Computed values

Within HSE06, Sn on Si's site next to a vacancy of Si in diamond cubic Si [Fd-3m] (charge +1, spin 1/2, about C2h symmetry, nucleus: Si with 4 Si at 2.35 to 2.36 Å, 3.89 Å from the atom with the most spin, mean of 4 alike) (remark: sensitive to the k-mesh; the isotropic part lacks core polarization) is found to have a ²⁹Si a_iso of -8.46 MHz and an anisotropic ²⁹Si hyperfine constant b (A∥ = a + 2b) of -2.96 MHz. Within HSE06, the F_C–F_i center in 4H-SiC (4H polytype, charge +1, spin 1/2, on the quasi-cubic site of C, about C1 symmetry, nucleus: Si with 1 F at 1.76 Å and 3 C at 1.83 to 1.85 Å, 3.51 Å from the atom with the most spin) (remark: probably depends on the cell's size; the isotropic part lacks core polarization) is found to have a ²⁹Si a_iso of -12.9 MHz and an anisotropic ²⁹Si hyperfine constant b (A∥ = a + 2b) of -7.78 MHz.